First-principles data

orthorhombic Ti4Ta2Ge5 in Ibam, #72 by r²SCAN => field gradient Vzz (Ta) -20.4 ×10²¹ V/m², field gradient's asymmetry (Ta) 0.74, quadrupole coupling size (Ta) 1560 MHz, highest NQR line (Ta) 315 MHz
tetragonal CaCo2SiP in I4mm, #107 by r²SCAN => field gradient Vzz (Ca) -1.33 ×10²¹ V/m², field gradient's asymmetry (Ca) 0.13, quadrupole coupling size (Ca) 1.31 MHz, highest NQR line (Ca) 0.280 MHz, field gradient Vzz (Co) -2.71 ×10²¹ V/m², field gradient's asymmetry (Co) 0.62